Relaxed structures from a DFT study of the reaction H2* → 2 H* on Ru(10-15) precovered with 3.0 tmm per nm²

They can include metastable forms and reference structures, such as a clean host or a free molecule. Learned potentials proposed many of the starting structures, and made any amorphous part.

A slab (C16H24Ru80), relaxed in rev-vdW-DF2 with the first 40 atoms held:
120
Lattice="12.5651 0 0 -1.1695 10.7792 0 0 0 22.5" pbc="T T F"
Ru 6.883 0.747 6
Ru 6.591 3.442 6
Ru 6.299 6.136 6
Ru 6.006 8.831 6
Ru 0.308 0.034 6.134
Ru 0.016 2.728 6.134
Ru -0.276 5.423 6.134
Ru -0.569 8.118 6.134
Ru 4.544 1.856 6.804
Ru 4.252 4.551 6.804
Ru 3.96 7.246 6.804
Ru 3.667 9.941 6.804
Ru 10.535 1.143 6.937
Ru 10.242 3.838 6.937
Ru 9.95 6.533 6.937
Ru 9.657 9.227 6.937
Ru 2.498 0.271 7.607
Ru 2.205 2.966 7.607
Ru 1.913 5.661 7.607
Ru 1.621 8.355 7.607
Ru 8.196 2.252 7.741
Ru 7.903 4.947 7.741
Ru 7.611 7.642 7.741
Ru 7.318 10.337 7.741
Ru 0.159 1.381 8.411
Ru -0.134 4.075 8.411
Ru -0.426 6.77 8.411
Ru -0.718 9.465 8.411
Ru 6.149 0.667 8.544
Ru 5.857 3.362 8.544
Ru 5.564 6.057 8.544
Ru 5.272 8.752 8.544
Ru 10.385 2.49 9.214
Ru 10.092 5.185 9.214
Ru 9.8 7.88 9.214
Ru 9.508 10.574 9.214
Ru 3.81 1.777 9.348
Ru 3.518 4.471 9.348
Ru 3.225 7.166 9.348
Ru 2.933 9.861 9.348
Ru 8.345 0.907 10.017
Ru 8.051 3.595 10.015
Ru 7.763 6.298 10.026
Ru 7.474 8.986 10.021
Ru 1.764 0.192 10.115
Ru 1.482 2.884 10.13
Ru 1.187 5.581 10.119
Ru 0.898 8.275 10.131
Ru 5.716 4.711 10.732
Ru 6 2.015 10.765
Ru 5.403 7.4 10.806
Ru 5.118 10.097 10.773
Ru 11.681 4.003 10.943
Ru 11.385 6.673 10.944
Ru 11.093 9.393 10.937
Ru 11.97 1.286 10.954
Ru 3.923 0.42 11.62
Ru 3.643 3.131 11.641
Ru 3.353 5.811 11.629
Ru 3.056 8.513 11.638
Ru 9.653 2.409 11.696
Ru 9.319 5.092 11.726
Ru 9.053 7.803 11.723
Ru 8.747 10.486 11.722
Ru 1.584 1.572 12.325
Ru 1.304 4.197 12.318
Ru 1.006 6.945 12.319
Ru 0.729 9.585 12.311
Ru 7.569 0.852 12.502
Ru 7.197 3.563 12.468
Ru 6.956 6.191 12.473
Ru 6.68 8.887 12.462
Ru 11.932 2.66 13.115
Ru 11.341 8.045 13.115
Ru 5.242 1.955 13.245
Ru 11.598 5.33 13.172
Ru 11.043 10.719 13.169
Ru 4.948 4.603 13.271
Ru 4.41 10.03 13.254
Ru 4.715 7.325 13.35
C 8.102 1.138 14.581
H 9.206 4.49 14.645
H 8.829 0.361 14.826
H 8.48 2.153 14.758
C 10.12 5.064 14.816
H 2.255 6.714 14.839
H 0.838 10.326 14.921
C 6.751 0.904 15.048
C 3.227 7.184 15.015
C -0.189 10.717 14.957
C 11.375 2.898 15.144
H 9.162 9.609 15.084
C 9.997 10.316 15.076
C 11.314 4.356 15.172
C -0.058 5.149 15.192
H 9.954 6.072 15.194
C 11.564 8.345 15.215
C 11.317 9.779 15.204
C 5.142 10.321 15.234
C 5.875 2.015 15.285
H 10.41 2.413 15.331
H 3.28 4.452 15.345
H 0.894 4.627 15.323
C 4.288 4.884 15.267
C 4.342 6.344 15.326
H 0.909 0.949 15.362
C 5.607 7.016 15.381
H 3.185 8.193 15.43
H 5.967 9.638 15.448
H 10.955 0.518 15.495
H 6.372 2.959 15.529
H 6.506 6.403 15.495
H 0.012 8.083 15.545
H -0.096 6.145 15.628
H 10.791 7.77 15.742
H 12.177 2.475 15.767
H 4.973 1.817 15.882
H 4.994 4.392 15.945
H 5.655 7.985 15.87
H 4.274 10.184 15.899
